{"formula": "GdScSi2", "sg": "Amm2", "xc": "r2SCAN", "density of states within about 0.2 eV of the Fermi level [states/eV per atom]": 0.507, "mean Fermi velocity [10⁵ m/s]": 3.924, "spin polarisation near the Fermi level [%]": 0.08, "largest spin moment on one atom [μB]": 7.115}
{"formula": "Al2Cu", "case": "(110) film, about 12 Å thick, with Pt for the outermost Al", "xc": "PBE", "density of states within about 0.2 eV of the Fermi level [states/eV per atom]": 0.318}